Simulation summary

Compound; Space group; System; Theory; Result
cubic Laves phase Co2La; -; -; vdW-DF-C09; lowest optical phonon frequency at Γ (imaginary shown as negative) 123.7 cm^-1
BaGe2; P-3m1; lattice parameters set to BaSi2 values; HSE06; lowest optical phonon frequency at Γ (imaginary shown as negative) 111.8 cm^-1
Nb2Ta2Ti; C2/m; -; PET-OMAD-S (machine-learned potential); lowest optical phonon frequency at Γ (imaginary shown as negative) 76.79 cm^-1
LiCu3TiS4; P-43m; -; HSE06; lowest optical phonon frequency at Γ (imaginary shown as negative) 79.93 cm^-1
γ-TiCu; P4/nmm; -; EAM (force field); lowest optical phonon frequency at Γ (imaginary shown as negative) 166.8 cm^-1
Ga3InP3As; R3m; -0.5% isotropic strain within the (0001) plane; r2SCAN; lowest optical phonon frequency at Γ (imaginary shown as negative) 45.81 cm^-1
Rb2AcLaSe4; P2/m; -; SevenNet-l3i5 (machine-learned potential); lowest optical phonon frequency at Γ (imaginary shown as negative) 44.04 cm^-1
Al4SiGe3P4; Cm; -1% biaxial strain in the (001) plane; r2SCAN; lowest optical phonon frequency at Γ (imaginary shown as negative) 71.79 cm^-1
GeTe2; P-3m1; -; optB88-vdW; lowest optical phonon frequency at Γ (imaginary shown as negative) 102.9 cm^-1
NaBTiO4; I-4; -; PBEsol; "lowest optical phonon frequency at Γ (imaginary shown as negative) 121.8 cm^-1; average high-frequency dielectric constant 3.280; mean long-wavelength refractive index 1.811; birefringence (n_e − n_o) -0.007"
Sr2CaInC; P4/mmm; -; PBEsol; lowest optical phonon frequency at Γ (imaginary shown as negative) 52.25 cm^-1
MgCaSe2; Cmcm; -; r2SCAN; lowest optical phonon frequency at Γ (imaginary shown as negative) -50.10 cm^-1
BaPAs; P2_1/m; -; PBEsol; lowest optical phonon frequency at Γ (imaginary shown as negative) 62.19 cm^-1
Al2Se5; C2/m; [010] axis strained uniaxially by -2%; HSE06+D3(BJ); lowest optical phonon frequency at Γ (imaginary shown as negative) -83.36 cm^-1
Co4LuY3; Cm; -; PBEsol; lowest optical phonon frequency at Γ (imaginary shown as negative) 88.37 cm^-1
MoNi6Al; P4/mmm; -; PET-OMat-S (machine-learned potential); lowest optical phonon frequency at Γ (imaginary shown as negative) 155.5 cm^-1
RuK2ClBr5; I4mm; -; PET-OMat-S (machine-learned potential); lowest optical phonon frequency at Γ (imaginary shown as negative) -26.93 cm^-1
Ni2MoW; Pm; -; EAM (force field); lowest optical phonon frequency at Γ (imaginary shown as negative) 73.84 cm^-1
Mg2GeSiAs4; I-4; lattice parameters set to Mg2SnSiAs4 values; CAM-B3LYP; lowest optical phonon frequency at Γ (imaginary shown as negative) 100.3 cm^-1
Hg3Sb2I2; P-1; -; r²SCAN+D3(BJ); lowest optical phonon frequency at Γ (imaginary shown as negative) 15.81 cm^-1
ZrNiF6; Fm-3m; +1.5% isotropic strain within the (001) plane; PBEsol; lowest optical phonon frequency at Γ (imaginary shown as negative) 43.32 cm^-1
SnS2; R-3m; +0.8% biaxial strain in the (0001) plane; rVV10; lowest optical phonon frequency at Γ (imaginary shown as negative) 25.40 cm^-1
ZnCs4P2; R-3m; -1.6% isotropic strain within the (0001) plane; r2SCAN; "lowest optical phonon frequency at Γ (imaginary shown as negative) 35.28 cm^-1; average high-frequency dielectric constant 4.659; mean long-wavelength refractive index 2.158"
Hf2SrCa2O7; I4/mmm; -; r²SCAN+D3(BJ); "lowest optical phonon frequency at Γ (imaginary shown as negative) -109.2 cm^-1; average high-frequency dielectric constant 3.912; mean long-wavelength refractive index 1.978; birefringence (n_e − n_o) 0.029"